{"compound": "VWSeTe3", "space_group": "No. 156", "method": "rev-vdW-DF2", "net spin moment [μB/atom]": 0.13}
{"compound": "cubic perovskite SRO", "system": "at 2.5 GPa", "method": "LDA", "net spin moment [μB/atom]": 0.11, "observed": "SrRuO3 (orthorhombic perovskite, Pnma) at ambient pressure: saturation moment per atom = 0.28 μB"}